DFT results

compound  space group  system  method  remark  specific surface energy [J/m²]
YGe3  Cmcm  (100) surface, 10.0 Å film  vdW-DF3-opt1  doubtful: it includes the strain energy of another functional's geometry  1.4
La3Bi2S  P-3m1  (11-20) surface, 8.9 Å film  DFT (LDA)  doubtful: it includes the strain energy of another functional's geometry  1.0
Ir₃V(101̄0) slab  P6₃/mmc  9.4 Å slab  r2SCAN+SOC  -  3.0
Pd4Cu3In2  C2/m  (010) surface, 8.1 Å film  DFT (r2SCAN)  -  1.4
Ir₆Nb₇(101̄1) slab  R3̄m  13.4 Å slab  PET-OMAD-S (machine-learned potential)  -  2.7
Heusler AlCo₂Ti(110) slab  -  8.1 Å slab  DFT (LDA)  doubtful: it includes the strain energy of another functional's geometry  2.6
RbLiCl2  Cmcm  (100) surface, 8.2 Å film  DFT-PBEsol  -  0.2
La2NSeF  C2/m  (110) surface, 7.6 Å film  HISS  doubtful: it includes the strain energy of another functional's geometry  1.1